Computed values

formula; space group; case; theory; result; experiment
Ga3Bi; Pbcm, no. 57; -; r²SCAN+rVV10, from the optical spectrum; ωp,intra 3.48 eV; -
johachidolite CaAlB3O7; -; -; DD-r²SCANH; calculated E_gap 9.08 eV; -
SbAsSe3; P3m1; -; HSE06, on the structure from r²SCAN+rVV10; electronic contribution to the relative permittivity at the HSE06 level 21.01; -
ZnIn2GeN4; Pmn21, no. 31; temperature: 300, grain: 20; Boltzmann equation in PET-MAD, on a structure that the potential relaxed and DFT didn't; direction-averaged κL for 20 nm grains at room temperature from the phonon BTE with an MLIP 5.09 W/m-K; -
PbSnPoTe; R3m, no. 160; -; r²SCAN+rVV10; volume per atom 34.2 Å³/atom; -
β-Sr2SiO4; P21/c; -; HSE06 hybrid DFT; "lattice thermal conductivity along the a axis at room temperature from the Boltzmann transport equation with HSE06 1.52 W/m-K; HSE06 phonon thermal conductivity in the b direction at room temperature from Boltzmann transport theory 2.06 W/m-K; c-axis κl at room temperature obtained by solving the BTE at the HSE06 level 1.48 W/m-K; HSE06 BTE mean free path Λ50 at 50% thermal conductivity accumulation at room temperature 12.9 nm; average lattice thermal conductivity without isotope scattering at room temperature from the Boltzmann transport equation using HSE06 1.68 W/m-K; four-phonon scattering rate normalized to the total rate for heat-carrying phonons at room temperature (BTE at the HSE06 level) 12.1 %"; -
YWC2; Pnma, no. 62; -; r2SCAN meta-GGA; bulk elastic modulus 215 GPa; -
Ag3Sn5P6; I-43m, no. 217; -; HSE06 hybrid DFT; calculated smallest direct gap 1.00 eV; -
Rb2LiFeF6(111) surface; Fm-3m, no. 225; -; r2SCAN meta-GGA; surface energy γ 0.36 J/m²; -
Ti6Ge2N9; P-3m1, no. 164; -; r²SCAN, from the optical spectrum; ωp,intra 3.92 eV; -
LiMo3O6; P6322, no. 182; -; r2SCAN meta-GGA; "calculated density 5.77 g/cm³; E_compound − E_competing phases 95 meV atom⁻¹; cohesive energy of the solid 5.55 eV/atom; DOS at EF 0.36 per eV per atom"; -
Ni5GeO8; R-3m, no. 166; -; r²SCAN+U; "largest atom-resolved magnetic moment 1.74 μ_B; saturation magnetic polarisation Js 0.00 T; magnitude of the spin polarisation P at the Fermi energy 100 %; magnetic energy difference ΔE = E_other − EFM (lowest-energy other order) -40 meV per magnetic atom"; -
TaC (tantalum(IV) carbide); P63/mmc, no. 194; -; r2SCAN meta-GGA; "calculated density 14.26 g/cm³; E_compound − E_competing phases 27 meV atom⁻¹; cohesive energy of the solid 8.45 eV/atom; DOS at EF 0.24 per eV per atom"; "TaC (Fm-3m): density 14.48 g/cm³ (theoretical density); TaC (NaCl-type, Fm-3m): cohesive energy 8.485 eV per atom"
La3Y9Sc7Ga12SbO48; R3, no. 146; -; r2SCAN meta-GGA; net magnetic moment μ 0.00 μB/atom; -
PrCuO3; R-3c, no. 167; -; r²SCAN+U; "rigidity modulus 87 GPa; modulus of elasticity in tension 224 GPa"; -
LiScRhSb(210) surface; F-43m, no. 216; -; DFT (PBEsol); surface energy γ 1.36 J/m²; -